DFT results

formula	case	theory	remark	0 K thermochemical threshold energy [eV]
gas-phase dissociative electron attachment e⁻ + TeH(NHMe) → TeH⁻ + NHMe	-	CCSD(T)//ωB97X-D3(BJ)	not checked against measurements	-0.10
ion-pair production in the gas phase (e + SeO$_2$ → SeO⁺ + O⁻ + e)	-	ωB97M-V//ωB97X-D3(BJ)	not checked against measurements	12.49
gas-phase dissociative ionization e⁻ + PGMEA → CH3OCH2CHCH3 + OAc⁺ (rearranged) + 2 e⁻	parent molecule: 1-methoxy-2-propyl acetate	PBE0-D3(BJ)//ωB97X-D3(BJ)	-	11.44
reaction InClI$_2$(g) + e⁻ → InI$_2$⁻(g) + Cl(g)	-	CCSD(T)//ωB97X-D3(BJ)	not checked against measurements	0.29
gas-phase dissociative ionization e⁻ + GePhCl3 → GePhCl2⁺ + Cl + 2 e⁻	-	ωB97M-V//ωB97X-D3(BJ)	not checked against measurements	11.19
gas-phase ion-pair formation e⁻ + HfCl2(OMe) → HfCl(OMe)⁺ + Cl⁻ + e⁻	-	PBE0-D3(BJ)//ωB97X-D3(BJ)	not checked against measurements	8.39
gas-phase dissociative electron attachment e⁻ + IrMeF → IrF + CH3⁻	-	B2GP-PLYP-D3(BJ)//ωB97X-D3(BJ)	not checked against measurements; includes a large, rough spin-orbit shift; a ground state's spin is unsure	2.91
gas-phase dissociative electron attachment e⁻ + ZrCl4(py) → ZrCl3(py)⁻ (rearranged) + Cl	py: pyridine	ωB97M-V//ωB97X-D3(BJ)	not checked against measurements	2.46
gas-phase EI fragmentation ZnCl(NiPr$_2$) + e⁻ → [Zn(NiPr$_2$)]⁺ + Cl + 2e⁻	-	B2GP-PLYP-D3(BJ)//ωB97X-D3(BJ)	not checked against measurements; a ground state's spin is unsure	11.57
gas-phase dissociative electron attachment e⁻ + MoCpBr2 → MoBr2⁻ + Cp	-	PBE0-D3(BJ)//ωB97X-D3(BJ)	not checked against measurements	1.21
the gas-phase dissociative ionization e⁻ + Co(NH2)2 → Co(NH2)⁺ + NH2 + 2 e⁻	-	B2GP-PLYP-D3(BJ)//ωB97X-D3(BJ)	not checked against measurements	10.87
gas-phase dissociative ionization e⁻ + GaMe2(CH2SiMe3) → GaMe2 + CH2SiMe3⁺ (rearranged) + 2 e⁻	-	B2GP-PLYP-D3(BJ)//ωB97X-D3(BJ)	not checked against measurements	9.77
gas-phase dissociative electron attachment e⁻ + GaCl(OEt) → GaCl + OEt⁻	-	CCSD(T)//ωB97X-D3(BJ)	not checked against measurements	-0.14
gas-phase dissociative electron attachment e⁻ + RhMeF2 → RhMeF⁻ + F	-	CCSD(T)//ωB97X-D3(BJ)	not checked against measurements	1.98
gas-phase dissociative attachment (e + MoCl$_4$(NH$_2$) → NH$_2$ + MoCl$_4$⁻)	-	ωB97M-V//ωB97X-D3(BJ)	not checked against measurements	-0.88
ion-pair production in the gas phase (e + NbOF$_3$ → NbF$_3$⁺ + O⁻ + e)	-	r2SCAN-D4//ωB97X-D3(BJ)	not checked against measurements	14.62
gas-phase dissociative ionization e⁻ + SnH2(py) → SnH(py)⁺ + H + 2 e⁻	py: pyridine	r2SCAN-D4//ωB97X-D3(BJ)	not checked against measurements	8.43
the gas-phase dissociative electron attachment e⁻ + SiH2I → SiHI + H⁻	-	B2GP-PLYP-D3(BJ)//ωB97X-D3(BJ)	not checked against measurements	1.99
neutral loss of H$_2$O on electron ionization of gaseous InCl$_3$(OH$_2$) (products: InCl$_3$⁺ + H$_2$O + 2 e⁻)	-	B2GP-PLYP-D3(BJ)//ωB97X-D3(BJ)	not checked against measurements	11.79
the gas-phase dissociative ionization e⁻ + InMe2Br → InMeBr + CH3⁺ + 2 e⁻	-	B2GP-PLYP-D3(BJ)//ωB97X-D3(BJ)	not checked against measurements	12.34
gas-phase dissociative ionization e⁻ + GaMe2Br → GaMe2 + Br⁺ + 2 e⁻	-	B2GP-PLYP-D3(BJ)//ωB97X-D3(BJ)	not checked against measurements	15.80
reaction HfCl$_3$(NCO)(g) + e⁻ → HfCl$_2$(NCO)⁻(g) + Cl(g)	-	r2SCAN-D4//ωB97X-D3(BJ)	not checked against measurements	4.16
gas-phase negative ion formation via e⁻ + ZnF(OH) → Zn(OH) + F⁻	-	B2GP-PLYP-D3(BJ)//ωB97X-D3(BJ)	not checked against measurements	1.87
gas-phase dissociative ionization e⁻ + CaMe2 → CaMe + CH3⁺ + 2 e⁻	-	CCSD(T)//ωB97X-D3(BJ)	not checked against measurements	12.00
the gas-phase ion-pair formation e⁻ + Hf(MeCp)(NMe2)2 → Hf(NMe2)2⁺ + MeCp⁻ + e⁻	-	B2GP-PLYP-D3(BJ)//ωB97X-D3(BJ)	not checked against measurements	8.34
gas-phase negative ion formation via e⁻ + TiCl(NH$_2$)$_2$ → Ti(NH$_2$)$_2$ + Cl⁻	-	r2SCAN-D4//ωB97X-D3(BJ)	not checked against measurements	1.55
the gas-phase dissociative ionization e⁻ + ZnFBr → ZnF⁺ + Br + 2 e⁻	-	ωB97M-V//ωB97X-D3(BJ)	not checked against measurements	13.17
gas-phase EI fragmentation AlH$_2$ + e⁻ → [AlH]⁺ + H + 2e⁻	-	B2GP-PLYP-D3(BJ)//ωB97X-D3(BJ)	not checked against measurements	10.15
electron-induced ionization and fragmentation of an isolated Hf(SiH$_3$)$_4$ molecule into a rearranged Hf(SiH$_3$)$_3$⁺ ion and a neutral SiH$_3$ fragment (2 outgoing electrons)	-	ωB97M-V//ωB97X-D3(BJ)	not checked against measurements	9.21
dissociative electron capture by Ge(GeH$_3$)Cl$_3$ in the gas phase giving GeCl$_3$ + GeH$_3$⁻	-	ωB97M-V//ωB97X-D3(BJ)	not checked against measurements	1.19
ion-pair dissociation of gaseous ScF into Sc⁺ and F⁻ by electron impact	-	ωB97M-V//ωB97X-D3(BJ)	not checked against measurements; spin-contaminated	9.24
gas-phase dissociative electron attachment e⁻ + Hdmpd → CH3C(CH)CH3⁻ + CH3CCH2	parent molecule: 2,4-dimethyl-1,3-pentadiene	r2SCAN-D4//ωB97X-D3(BJ)	not checked against measurements	3.81